First-principles data

r²SCAN run on ZrB2 (zirconium boride) [P6/mmm, no. 191], Cl interstitial, ground-state configuration, Cl adjacent to 2 B finished: vibrational energy ħω of Cl in the fixed host (lowest of three modes) = 54 meV, vibrational energy ħω of Cl in the fixed host (middle of three modes) = 64 meV, vibrational energy ħω of Cl in the fixed host (highest of three modes) = 74 meV
harmonic transition-state theory on r2SCAN+rVV10//rev-vdW-DF2 run on bond-breaking step MoOCl4* → MoCl4* + oxygen adatom on molybdenum (110) with a preadsorbed CO density of 10.7 nm⁻², 1.12 nm² surface supercell (remark: the same calculation in rev-vdW-DF2 missed its lab check on clean surfaces' barriers; the layer rearranges into a higher form than its reference, and a lower one may exist; any barrier to entering the layer is left out; only an estimate, as no saddle converged) finished: log10 of the reaction probability per collision from the gas (300 °C, if the layer doesn't block it) = -0.6
HSE run on Al-for-Ga substitution near the interface of pseudomorphic Al0.25Ga0.75N on GaN(0001), GaN (0001) Ga-face against Al0.25Ga0.75N, interface 1, 1.0 Å into GaN, site bonded to 4 N (remark: one site in one model; shallow levels aren't counted) finished: stable charge across the gap of GaN = 0.00 e
RPBE//r2SCAN+rVV10 run on initially bare 4H-SiC(11-20), after adsorbing 7.5 Br per nm², removal of one surface atom as SiBr(g), 1.07 nm² cell (remark: not checked against measurements; an upper bound) finished: removal energy (at the easiest site found, with any ligands taken from the surface) = 1.95 eV
transition-state theory on RPBE with r2SCAN+rVV10's prefactor run on single platinum adatom at a close-packed step of Au(100) (remark: the same calculation in r2SCAN+rVV10 missed its lab check on barriers; the adatom is metastable, as it's lower once it enters or rearranges the surface) finished: rate per path of hopping along the step's foot (25 °C) = 570 s⁻¹, rate per path of hopping along the step's foot (100 °C) = 52000 s⁻¹, rate per path of hopping along the step's foot (250 °C) = 8.8e+06 s⁻¹, rate per path of hopping along the step's foot (400 °C) = 1.5e+08 s⁻¹
rev-vdW-DF2 run on splitting of adsorbed SiH2I2 into adsorbed SiHI2 and one hydrogen adatom on Si-terminated NbSi2(10-12) with silicon predeposited at an areal density of 13.7 atoms/nm², 1.53 nm² surface supercell (remark: not checked against measurements; the layer has a lower arrangement that the search missed) finished: reaction energy (each species adsorbed separately) = -0.94 eV
TASK on r2SCAN geometries run on bulk InAs (F-43m) in which 1.56% of the arsenic sites are occupied by phosphorus (impurity density 2.8×10²⁰ cm⁻³), ordered doping with neutral centers, lattice parameters constrained to undoped r2SCAN+rVV10 values, excluding spin-orbit coupling (remark: not checked against measurements) finished: dopant scattering potential for electrons (rms matrix element times cell volume, between states 0.45 Å⁻¹ apart and 1.25 eV from the band edge) = 17 eV Å³
r²SCAN run on interstitially incorporated Ag in amorphous Si3N4, mean over the most stable site of each cell (remark: not checked against measurements; a learned potential made the glass; the guest binds to a flaw of the glass in some cells; charge or spin leaves the guest in some cells; inside a band) finished: transition level above valence band (+2/+1) = -0.37 eV
HSE06 on r2SCAN geometries run on amorphous In-Ga-O with In:Ga = 1:5, O atom (bonded to 1 In and 2 Ga; 3.82 Å from the defect) at an O vacancy holding one H (charge -1; as H on metal; the missing O was bonded to 1 In and 2 Ga; nearest metals Ga at 1.3 Å, Ga at 1.8 Å, In at 2.4 Å, Ga at 3.1 Å and Ga at 3.6 Å) (remark: such values missed their lab check; a learned potential made the glass; the structure isn't a minimum in HSE06; it may ionize in a larger cell; metals trap two of the electrons, and in HSE06 such forms are almost never as stable as charge +1) finished: quadrupole coupling C_Q of ¹⁷O = 5.93 MHz
HSE run on zinc-blende GaAs [F-43m], interstitial Pt, charge +1, spin 1/2, about C1 symmetry, nucleus: Pt with 3 As at 2.36 to 2.62 Å and 3 Ga at 2.43 to 2.73 Å, part of the defect, 2.36 Å from the atom with the most spin (remark: transition-metal guests' couplings missed their lab check; much of the isotropic part may be the PAW potential's error; the orbital term is left out, and may be large) finished: principal ¹⁹⁵Pt hyperfine value (smallest in size) = -403 MHz, principal ¹⁹⁵Pt hyperfine value (middle in size) = -431 MHz, principal ¹⁹⁵Pt hyperfine value (largest in size) = -634 MHz, core-polarization part of the isotropic ¹⁹⁵Pt hyperfine coupling = -363 MHz
G0W0@ωB97X-D3(BJ)//ωB97X-D3(BJ) run on gaseous CrMe2, name: dimethylchromium (remark: not checked against measurements) finished: binding energy of occupied level 1 (counted from the highest, with levels of like energy grouped) = 8.2 eV, binding energy of occupied level 2 (counted from the highest, with levels of like energy grouped) = 8.7 eV, binding energy of occupied level 3 (counted from the highest, with levels of like energy grouped) = 8.9 eV, binding energy of occupied level 4 (counted from the highest, with levels of like energy grouped) = 9.0 eV, binding energy of occupied level 5 (counted from the highest, with levels of like energy grouped) = 9.3 eV, binding energy of occupied level 6 (counted from the highest, with levels of like energy grouped) = 9.8 eV
r²SCAN run on amorphous Ga-Zn-O with Ga:Zn = 1:2, Zn atom (bonded to 4 O; 3.36 Å from the defect) at an O vacancy (charge 0; the missing O was bonded to 2 Ga and 1 Zn; nearest metals Zn at 1.5 Å, Ga at 1.9 Å, Ga at 2.4 Å, Zn at 3.2 Å and Zn at 3.4 Å) (remark: not checked against measurements; a learned potential made the glass; with the core hole its sign may differ) finished: initial-state Zn 1s binding-energy shift (relative to its element's mean in the defect-free film) = -0.07 eV, initial-state Zn 1s binding-energy shift (relative to the same atom without the defect) = 0.06 eV
r2SCAN+rVV10 run on tetragonal (P42/nmc) HfO2 co-doped with 12.5 at.% Y and 6.25 at.% Mo (cation basis), σ = 0, single SQS configuration, Hf26Y4Mo2O64 (remark: the tetragonal cell is distorted, and is tetragonal only on average) finished: density = 9.572 g/cm³, effective polar phonon frequency = 256 cm-1
LDA on r2SCAN+rVV10 geometries run on (0001)-oriented wurtzite Al0.67Sc0.33N between shorted (110)-oriented molybdenum electrodes, 8 cation planes thick, ordered alloy with zigzag chains of the rarer cation, bcc Mo strained to fit the film, abrupt single-domain model, with 1/3 N removed for each outermost cation at its top interface, at the top electrode (remark: the same calculation in r2SCAN+rVV10 missed its lab check; includes any change in the interface's bonding) finished: change in the electron barrier on polarization switching (pointing away from the electrode minus toward it) = -0.16 eV
LAK ΔSCF on r2SCAN geometries run on amorphous 1:1:2 indium-gallium-zinc oxide, Ga atom (neighbours O at 1.84, 1.85 and 1.88 Å; H at 1.52 Å; nearest metal In at 2.94 Å; 1.52 Å from the defect) at an O vacancy with one H 3.7 Å away (charge -1; as H on metal; the missing O was bonded to 2 Ga and 1 Zn; the metals nearest to the vacant site are Zn at 1.4 Å, In at 1.9 Å, Zn at 2.3 Å, Ga at 3.0 Å and Zn at 3.3 Å) (remark: not checked against measurements; a learned potential made the glass; metals trap two of the electrons, and in HSE06 such forms are almost never as stable as charge +1; without the cell's charged background, about 0.2 eV higher per unit of positive charge) finished: core-level Ga 2p binding-energy shift (relative to its element's mean in the defect-free film) = 0.10 eV
DD-PBE0 on HSE06 geometries run on AlN (aluminium nitride), Hf-Y pair (Hf_{Al}–Y_{Al}), charge 0, spin 1/2, about C1 symmetry, nucleus: Al with 4 N at 1.87 to 1.89 Å, 3.18 Å from the atom with the most spin finished: quadrupole coupling eQVzz/h of ²⁷Al = 1.71 MHz, net spin on the atom (in its Voronoi cell) = 0.006 electrons